Calculated properties

## α-quartz SiO2 (P3_221, No. 154)
non-SCC DFTB (tight binding) results
relative energy vs. the I-4m2 polymorph: -9.84 meV per atom

## wurtzite SiGe (P63mc)
LDA (VWN) results
remark: doubtful: it includes the strain energy of another functional's geometry
relative energy vs. the I-4m2 polymorph: -217.0 meV per atom

## SiGa (F-43m, No. 216)
SCAN results
remark: doubtful: it includes the strain energy of another functional's geometry
relative energy vs. the I-4m2 polymorph: -19.34 meV per atom

## SiIn (P6_3mc, No. 186)
PET-MAD-S 1.6 (machine-learned potential) results
relative energy vs. the I-4m2 polymorph: 27.14 meV per atom